Simulation summary

* monoclinic hafnia (P2₁/c, No. 14), Nb_Hf–Al_Hf center: HSE06 pair binding energy (E_F at midgap, positive means attraction) 0.43 eV, pair binding energy (E_F at the CBM, positive means attraction) -0.11 eV, pair binding energy (neutral pair from neutral constituents, positive means attraction) 3.34 eV